freestanding HfO2 membrane with (112) faces and 8 cation layers, derived from the tetragonal P42/nmc polymorph, indexing cell: 3.6 × 3.6 × 5.2 Å, adsorbate: O (as peroxide), coverage per face: 1 O per 36 Å² cell
functional: HSE06 on r²SCAN+rVV10 geometries
remark: not checked against measurements
magnitude of the difference between its faces' vacuum levels: 0.00 eV

amorphous In-Ga-Zn oxide (In:Ga:Zn = 2:3:1), O atom (bonded to 3 In and 1 Zn; 3.81 Å from the defect) at an O vacancy holding one H (charge +1; as H on metal; the missing O was bonded to 3 In and 1 Ga; nearest metals In at 2.3 Å, In at 2.4 Å, Ga at 2.4 Å, In at 2.5 Å and Ga at 2.8 Å)
functional: LAK on r²SCAN geometries
remark: such values missed their lab check; a learned potential made the glass
quadrupole coupling C_Q of ¹⁷O: 2.33 MHz

Al [Fm-3m, cubic], Mn solute substituting for Al at the 60° dislocation with Burgers vector 1/2⟨110⟩, b = 1/2⟨110⟩, line direction ⟨110⟩, slip plane (111), defect spacing of 8.5 Å along the line
functional: r²SCAN on PBEsol geometries
remark: this method missed its lab check; relaxed with another moment than this method's
binding energy to the dislocation (positive if they attract): 0.06 eV

Cu [Fm-3m, cubic], Zn impurity on the (100) surface, unreconstructed vicinal (9 -1 1) surface, steps along [011], terrace width 11.4 Å, one Zn per 7.6 Å of step length, Zn substituting for a surface-layer Cu atom at the foot of the step
functional: DFT-PBEsol
height above the unrelaxed step edge: -1.61 Å
offset from the unrelaxed step edge towards the lower terrace: 1.38 Å
shortest Zn-Cu distance: 2.48 Å

a-Ga-Zn-O (cation ratio Ga:Zn = 1:1), O atom (bonded to 1 Ga and 2 Zn; 3.23 Å from the defect) at an O vacancy holding one H (charge +1; as H on metal; the missing O was bonded to 2 Ga and 1 Zn; nearest metals Ga at 1.8 Å, Ga at 2.7 Å, Zn at 3.0 Å, Zn at 3.5 Å and Ga at 3.6 Å)
functional: DFT-r2SCAN
remark: not checked against measurements; a learned potential made the glass; without the cell's charged background, about 0.2 eV higher per unit of positive charge; with the core hole its sign may differ
initial-state O 1s binding-energy shift (relative to its element's mean in the defect-free film): -0.18 eV
initial-state O 1s binding-energy shift (relative to the same atom without the defect): 0.11 eV

a-In-Zn-O (cation ratio In:Zn = 1:3), O atom (bonded to 1 In and 3 Zn; 3.14 Å from the defect) at an O vacancy holding one H (charge -1; as H on metal; the missing O was bonded to 1 In and 3 Zn; nearest metals In at 1.7 Å, Zn at 1.9 Å, Zn at 2.0 Å, Zn at 2.2 Å and Zn at 3.1 Å)
functional: DFT-r2SCAN
remark: such values missed their lab check; a learned potential made the glass; it may ionize in a larger cell; metals trap two of the electrons, and in HSE06 such forms are almost never as stable as charge +1
quadrupole coupling C_Q of ¹⁷O: -2.46 MHz
field-gradient asymmetry η: 0.30

F interstitial near the amorphous HfO2/amorphous In3GaZn2O8 interface, on the a-HfO2 side, 0.6 Å from interface 2, bonds to Hf: 1 at charge +1, 2 at charge -1
functional: DFT-r2SCAN
remark: one site in one model; includes a wider rearrangement of the stack; involves a charge at which the stack's own anions bond to each other; not converged with the cell's size; the same calculation in HSE06 missed its lab check
transition level above valence band of amorphous In3GaZn2O8 (+1/-1): 0.40 eV

a-InGaZnO (In:Ga:Zn = 2:1:2), O atom (bonded to 2 Ga and 1 Zn; to 2 Ga and 2 Zn without the defect; 3.29 Å from the defect) at an O vacancy (charge 0; the missing O was bonded to 1 In and 3 Zn; nearest metals Zn at 1.5 Å, In at 1.9 Å, Zn at 2.3 Å, Zn at 2.5 Å and Zn at 3.7 Å)
functional: DFT-r2SCAN
remark: such values missed their lab check; a learned potential made the glass
quadrupole coupling C_Q of ¹⁷O: 4.40 MHz
field-gradient asymmetry η: 0.83